Calculated properties

We ran r²SCAN on monoclinic RaSc2O4 (space group C2/c, no. 15) and found that its computed least direct gap is 4.32 eV. When rhombohedral In3Te4 (space group R-3m, no. 166) (spin-orbit: if heavy) is calculated with Ziman's formula (on r2SCAN's electron-phonon coupling, with PBEsol's spin-orbit correction), the rise of the phonon-limited resistivity with temperature at 300 K in r2SCAN, with any correction for spin-orbit coupling is 0.338 % per K. We ran r2SCAN with the gap of G0W0 from r2SCAN, with independent particles on cubic ScAuSi (space group F-43m, no. 216) (gap: G0W0, wavelength: 365, period: 100, width: 30, height: 150) and found that its film's refractive index n at 365 nm is 3.07 and its film's extinction coefficient k at 365 nm is 2.98. When orthorhombic La3BiS6 (space group Pmn2_1, no. 31) is calculated with r²SCAN, the energy of formation is -1.98 eV/atom. When Nb2InN (space group P63/mmc) is calculated with r²SCAN, the bulk modulus is 163 GPa. When orthorhombic Rb2SnCl2F2 (space group Pnma, no. 62) is calculated with r2SCAN+rVV10, the largest acousto-optic figure of merit for longitudinal sound is 26.30 10⁻¹⁵ s³/kg, the largest Brillouin figure n⁷p²/ρv is 250.8 10⁻⁹ m² s/kg, the change of the mean refractive index with pressure is 29.76 10⁻³ per GPa and the largest stress-optic coefficient is 5.70 per TPa. When 2H-CuFeO2 (space group P63/mmc) (gap: HSE06, wavelength: 589, thickness: 30) is calculated with r2SCAN+U with independent particles and HSE06's gap, where absorption reaches 1 per μm (remark: by direct transitions alone, 0.15 eV above the indirect gap), the photon energy at which absorption reaches 1 per μm is 1.98 eV. We ran r2SCAN+U on the (100) surface of K3CuO3 (space group P42/mnm) and found that its surface energy is 0.41 J/m2.